{"formula": "AgSn4Te5", "sg": "I4/mmm", "xc": "r2SCAN+rVV10", "ΔE_f [eV atom⁻¹]": -0.22}
{"formula": "LaCa2NaSe4", "sg": "P2/m", "xc": "r2SCAN+rVV10", "ΔE_f [eV atom⁻¹]": -2.15}
{"formula": "Ni4Co5Cr2", "sg": "C2/m", "xc": "r2SCAN", "ΔE_f [eV atom⁻¹]": 0.11}
{"formula": "V2TaTe6", "sg": "C2/m", "xc": "r2SCAN+rVV10", "ΔE_f [eV atom⁻¹]": -0.45}
{"formula": "HgEuKSe3", "sg": "Cmcm", "xc": "r2SCAN+rVV10", "ΔE_f [eV atom⁻¹]": -1.26}
{"formula": "PdIrLaSi2", "sg": "I-4m2", "xc": "r2SCAN", "ΔE_f [eV atom⁻¹]": -0.97}
{"formula": "CuTeSe", "sg": "P213", "xc": "r2SCAN", "ΔE_f [eV atom⁻¹]": -0.06}
{"formula": "NaCuF4", "sg": "Cmc21", "xc": "r2SCAN", "ΔE_f [eV atom⁻¹]": -2.15}
{"formula": "C21H13BF2N2S", "sg": "P-1", "xc": "r2SCAN+rVV10", "ΔE_f [eV atom⁻¹]": -0.19}
{"formula": "RhPt2Cu", "sg": "P4/mmm", "xc": "r2SCAN", "ΔE_f [eV atom⁻¹]": -0.08}
{"formula": "Sr2MnTe3", "sg": "Pnma", "xc": "r2SCAN+rVV10", "ΔE_f [eV atom⁻¹]": -1.51}
{"formula": "Co9ZrLa2", "sg": "R-3m", "xc": "r2SCAN", "ΔE_f [eV atom⁻¹]": 0.04}
{"formula": "InZn4Se5", "sg": "R3m", "xc": "r2SCAN+rVV10", "ΔE_f [eV atom⁻¹]": -0.69}
{"formula": "SrCdSn", "sg": "P63mc", "xc": "r2SCAN", "ΔE_f [eV atom⁻¹]": -0.63}
{"formula": "Sn4Pr5", "sg": "Pnma", "xc": "r2SCAN", "ΔE_f [eV atom⁻¹]": -0.89}
{"formula": "Sr2TmWO6", "sg": "C2/m", "xc": "r2SCAN+U", "ΔE_f [eV atom⁻¹]": -3.19}
{"formula": "IrTlCl6", "sg": "C2", "xc": "r2SCAN+rVV10", "ΔE_f [eV atom⁻¹]": -0.90}
{"formula": "SrPdIn", "sg": "Pbcm", "xc": "r2SCAN", "ΔE_f [eV atom⁻¹]": -0.68}
{"formula": "Ga2Ir2Co2FeMn", "sg": "P-4m2", "xc": "r2SCAN", "ΔE_f [eV atom⁻¹]": -0.39}
{"formula": "BiLa3O4Br4", "sg": "Pmm2", "xc": "r2SCAN+rVV10", "ΔE_f [eV atom⁻¹]": -2.82}
{"formula": "HgLiRbF6", "sg": "P312", "xc": "r2SCAN", "ΔE_f [eV atom⁻¹]": -1.97}
{"formula": "In3Ag8Sr3", "sg": "C2/m", "xc": "r2SCAN", "ΔE_f [eV atom⁻¹]": -0.29}
{"formula": "TaCaNa5P4", "sg": "Cc", "xc": "r2SCAN", "ΔE_f [eV atom⁻¹]": -0.79}
{"formula": "Ru6HfCaB4", "sg": "Pmmm", "xc": "r2SCAN", "ΔE_f [eV atom⁻¹]": -0.41}